Simulation summary

- single Si vacancy on WSi₂(103) (C11b structure, Si/W termination), ideal cut: r2SCAN meta-GGA (remark: not checked against measurements; this ideal face wouldn't be stable in equilibrium) harmonic TST attempt frequency for the [010] hop 11 THz, ν_imag at the saddle point (magnitude), along [010] 3.4 THz
- the Si vacancy on Si-terminated ThSi2-type LaSi2(101), top atoms shifted to the lowest form found in the cut's own cell: r2SCAN meta-GGA (remark: not checked against measurements; this form of the face wouldn't be stable in equilibrium) harmonic TST attempt frequency for the [010] hop 1.8 THz, ν_imag at the saddle point (magnitude), along [010] 1.1 THz